Calculated properties

According to PBEsol on HSE06 geometries, the Ga-vacancy pair (Ga$_{Sn}$–V$_{O}$) in rutile tin dioxide (charge +2, spin 1/2, about Cs symmetry, nucleus: Sn with 6 O at 2.04 to 2.08 Å, 4.7 Å from the atom with the most spin) (remark: the isotropic part lacks core polarization) has an isotropic ¹¹⁹Sn hyperfine coupling a of 23.3 MHz and an axial ¹¹⁹Sn hyperfine coupling b (A∥ = a + 2b) of 0.32 MHz.